Task: estimate the PBEsol on HSE06 geometries result for the Zr<sub>Hf</sub>–Ba<sub>Hf</sub> center in monoclinic HfO<sub>2</sub> (charge -1, spin 1/2, about C1 symmetry, nucleus: Zr with 7 O at 1.93 to 2.28 Å, part of the defect, 4.68 Å from the atom with the most spin) (remark: this charge is never the stable one; the isotropic part is numerically unsure by about 3 MHz; the isotropic part lacks core polarization).
Answer: ⁹¹Zr isotropic hyperfine coupling constant 0.34 MHz

Task: estimate the DFT (r2SCAN) result for V_O near the amorphous-Al<sub>2</sub>O<sub>3</sub>/ZnO(11-20) interface (interface 2, 5.6 Å into ZnO, 4×Zn coordination) (remark: one site in one model; a metastable level in HSE06; the same calculation in HSE06 missed its lab check).
Answer: Fermi level position above the ZnO VBM where the stable charge state changes between +2 and +1 0.97 eV and Fermi level position above the ZnO VBM where the stable charge state changes between +1 and 0 0.38 eV

Task: estimate the G0W0@ωB97X-D3(BJ)//ωB97X-D3(BJ) result for gaseous Mo(tBu)F5 (name: (tert-butyl)pentafluoromolybdenum) (remark: not checked against measurements).
Answer: vertical ionization energy from occupied level 1 (counted from the HOMO, degenerate levels as one) 10.5 eV, vertical ionization energy from occupied level 2 (counted from the HOMO, degenerate levels as one) 12.9 eV, vertical ionization energy from occupied level 3 (counted from the HOMO, degenerate levels as one) 13.7 eV, vertical ionization energy from occupied level 4 (counted from the HOMO, degenerate levels as one) 13.7 eV, vertical ionization energy from occupied level 5 (counted from the HOMO, degenerate levels as one) 14.0 eV and vertical ionization energy from occupied level 6 (counted from the HOMO, degenerate levels as one) 14.2 eV

Q: What does r2SCAN + T-matrix and Boltzmann transport give for B<sub>O</sub> in wurtzite BeO (N<sub>defect</sub> = 1e20 cm^-3, charge state -3, free-carrier scattering omitted) (remark: this method missed its lab check on dopants that give free carriers)?
A: The mean inverse phonon lifetime at 3 THz from the defect mass difference alone is 0.015 ns⁻¹, the mean inverse phonon lifetime at 4 THz from the defect mass difference alone is 0.048 ns⁻¹, the mean inverse phonon lifetime at 6 THz from the defect mass difference alone is 0.24 ns⁻¹, the mean inverse phonon lifetime at 8 THz from the defect mass difference alone is 0.79 ns⁻¹, the mean inverse phonon lifetime at 12 THz from the defect mass difference alone is 6.8 ns⁻¹ and the mean inverse phonon lifetime at 16 THz from the defect mass difference alone is 11 ns⁻¹.